Computed values

When monoclinic SnZnSi₂O₆ in C2/c (ε_biax = +0.75% in the (100) plane) is calculated with HSE06@PBE, the calculated lowest direct band-gap energy E_dir is 4.307 eV.